With DFT (LDA), we obtain for Sc2SSe2 (Immm) (-1.5% biaxial strain in the (001) plane) (remark: doubtful: the gap is so narrow that the bands may be crossed or inverted) a calculated direct band gap of 0.743 eV.
With DFT-r2SCAN, we obtain for BaCoNiO6Sr (F-43m) (remark: doubtful) a lowest zone-centre optic mode frequency (negative when imaginary) of 99.96 cm^-1.
With DFT (LDA), we obtain for AlAs4Ga5P2 (R3) a direction-averaged hole mass mh (harmonic mean) of 0.179 m_0.
Calculations on LiO4SbZn (I-4) with AM05 yield a lowest zone-centre optic mode frequency (negative when imaginary) of 138.5 cm^-1.